DFT results

[AMSET without the carriers' screening of phonons (r²SCAN's bands fitted to HSE06's, with spin-orbit coupling)] Au3Sn5P6 (I-43m), temperature: 600, bands: hse06, carriers: holes, doping: 19: hole mobility at 600 K (AMSET) = 63 cm² V⁻¹ s⁻¹, AMSET hole mobility along the second-best axis at 600 K = 63 cm² V⁻¹ s⁻¹, Fröhlich scattering fraction for holes in the impurity-free crystal at 600 K = 83 %, intrinsic hole–polar-phonon scattering rate at 600 K = 30.7 per ps, μ_p from AMSET at 600 K and 10¹⁹ holes/cm³ = 58 cm² V⁻¹ s⁻¹, AMSET-predicted p-type electrical conductivity at a carrier density of 10¹⁹ cm⁻³ and T = 600 K = 93 S/cm
[DFT-r2SCAN] NiPd3O8 (P4332), (111) surface, no spin (remark: may be polar): surface energy = 1.59 J/m^2
[DFT-r2SCAN] monoclinic ordered Na0.5Li0.5Si (C2/c): E_f = -0.07 eV atom⁻¹
[r²SCAN+U+rVV10] monoclinic SrNiO3 (C2/m): ρ = 5.68 g/cc, formation energy with respect to competing phases = 44 meV atom⁻¹
[r²SCAN+U] Ca2CrNbO6 (P21/c): magnetic moment per atom = 0.00 μ_B/atom
[DFT-r2SCAN] rhombohedral Y2SnS4 (R-3m): ρ = 3.86 g/cc, formation energy with respect to competing phases = 124 meV atom⁻¹, atomisation energy per atom = 5.06 eV atom⁻¹
[r²SCAN+rVV10] orthorhombic BaGaP2N5 (P2_12_12_1): magnetic moment per atom = 0.00 μ_B/atom
[r²SCAN's bands fitted to HSE06's (with spin-orbit coupling)] BiScTe3 (Pnma), temperature: 600, bands: hse06, carriers: holes, doping: 19: bandgap of the input band structure (HSE06 with SOC) = 0.67 eV
[DFT-r2SCAN] tetragonal HfTiTa2Re4 (P4/mmm): G = 122 GPa, Young modulus = 316 GPa
[DFT-HSE06] tetragonal CaAl2SiS6 (P4/ncc): computed E_g (direct) = 4.33 eV
[DFT-r2SCAN] orthorhombic Fe2Pt3(051) (Fdd2): surface energy = 1.84 J/m^2
[DFT-HSE06] Hg2SiSe4 (I-4): computed E_g (direct) = 1.73 eV
[r²SCAN+rVV10, from the optical spectrum] NdHf3S6 (Cmcm): conduction-electron plasma energy = 4.06 eV
[a learned potential, at 300 K with vibrations, on a structure that the potential relaxed and DFT didn't] cubic Pm3Pd20As6 (Fm-3m): volume at 300 K from a machine-learned potential including vibrational effects = 16.65 Å³/atom
[r²SCAN+rVV10] K2Cu3Se3 (Cmc21): computed band-gap energy = 0.00 eV
[Boltzmann equation in r²SCAN, with Zn's mass set to 24.3] cubic ordered Mg0.75Zn0.25O (Pm-3m), temperature: 300, grain: 20, mass of: Zn, mass: 24.3: average lattice thermal conductivity at 300 K for a grain size of 20 nm (BTE, r2SCAN, atomic mass of one element modified) = 13.26 W/(m·K)
[r²SCAN+rVV10] trigonal Cd2AsI (P3m1): compression modulus = 29 GPa
[r²SCAN+U] triclinic Cs3MnO3 (P-1): V/N = 23.7 Å³/atom
[r²SCANh] tetragonal Pb2HfO4 (P4_2/mbc): static dielectric constant ε_0 = 15.3
[Boltzmann equation in r²SCAN+rVV10] monoclinic LiAg3Si2O6 (C2/m): wave-like tunneling fraction of the lattice thermal conductivity at 300 K from r2SCAN with van der Waals corrections = 2.00 %, r2SCAN Boltzmann-transport lattice thermal conductivity anisotropy (highest/lowest direction) at 300 K = 1.70, lowest directional κ_L at 300 K (r2SCAN, phonon BTE) = 23.76 W/(m·K), mean relative phonon linewidth at 300 K (dispersion-corrected r2SCAN) = 1.2 %, BTE-calculated mean phonon thermal conductivity κ_ph at 300 K using the r²SCAN functional = 29.99 W/(m·K)
[phonons alone in r²SCAN, at 300 K] cubic Mg2Cu3Zn (P4_332): electron MFP at 300 K (r²SCAN, incl. SOC correction if any) = 16.1 nm, phonon contribution to the electrical resistivity at 300 K = 6.17 μΩ-cm
[DFT-r2SCAN] monoclinic Sc4As2Se3 (C2/m), ISPIN = 1: compression modulus = 68 GPa
[DFT-HSE06] KLaCu2B2S6 (P1): computed E_g (direct) = 3.07 eV, computed E_gap with SO coupling = 2.97 eV, ρ = 3.19 g/cc, formation energy with respect to competing phases = 31 meV atom⁻¹
[DFT-r2SCAN] AgWO3 (Pm-3m), (221) surface: surface energy = 1.16 J/m^2